When C₁₂H₈Cl₂N₄Ni (space group P2₁/c, no. 14) is calculated with r2SCAN+rVV10, the ratio of bulk modulus to shear modulus is 2.38, the longitudinal sound velocity is 3.36 km/s, the transverse acoustic velocity is 1.74 km/s, the average sound speed v_avg is 1.95 km/s, the T_Debye is 256 K and the κL,min is 0.74 W m-1 K-1.